Calculated properties

Task: estimate the r2SCAN meta-GGA result for IrCoCu2Al6 (P-3m1) (P-3m1 order with 33% unlike pairs).
Answer: theoretical density 6.154 g cm⁻³, nearest-neighbor distance averaged over all atoms 2.432 Å, cell parameter a 4.096 Å and lattice constant c 20.06 Å

Q: What does r2SCAN meta-GGA give for intermetallic RuNiAg2Al6 (No. 38)?
A: The atomic volume is 15 A^3/atom.

Task: estimate the r2SCAN meta-GGA result for Ta5AlC2 (tantalum aluminum carbide) (No. 187) (constrained to the Hf5AlC2 lattice).
Answer: average DOS within approximately ±0.2 eV of the Fermi level 0.617 states/eV per atom

Task: estimate the DFT (PBEsol) result for P4SbY5 (No. 166) (-4.5% biaxial strain parallel to (10-10), zero out-of-plane strain).
Answer: average DOS within approximately ±0.2 eV of the Fermi level 0.168 states/eV per atom, strain energy per atom 67.88 meV atom⁻¹ and ⟨σ∥⟩ (tension positive) -11.41 GPa

Task: estimate the PET-OMat-S (machine-learned potential) result for YNi2Ge (yttrium nickel germanide) (No. 194).
Answer: atomic volume 16 A^3/atom

Task: estimate the DFT (PBEsol) result for intermetallic MnFe4Pt3 (No. 25) (remark: not the ground state; doubtful).
Answer: E_f -0.1 eV atom⁻¹

Task: estimate the HSE06 hybrid DFT result for BaScLiTe3 (P21/m).
Answer: E_f -1.6 eV atom⁻¹

Q: What does DFT (PBEsol) give for TaVAl6 (Cmmm) (-2% biaxial strain in the (010) plane)?
A: The atomic volume is 15 A^3/atom.

Q: What does r2SCAN meta-GGA give for intermetallic Mg2PdAl (No. 123)?
A: The min. optical phonon freq. at Γ (imag. as negative) is 107.5 cm^-1.

Q: What does PET-OMat-S (machine-learned potential) give for V7Ge (Pm-3)?
A: The K0 is 179 GPa.

Task: estimate the DFT (PBEsol) result for KGaBr6 (P1) (-2% uniaxial strain along [001]).
Answer: calculated Eg 2.2 eV

Q: What does DFT (PBEsol) give for B7N5P2 (No. 160) (-1.5% biaxial strain parallel to (11-20))?
A: The calculated Eg is 0.0 eV.